First-principles data

Task: estimate the r2SCAN meta-GGA result for NaRe2O2F6 (C2/m).
Answer: real permittivity ε′ at 633 nm -2.2 and optical dielectric constant (imaginary part, 633 nm) 0.28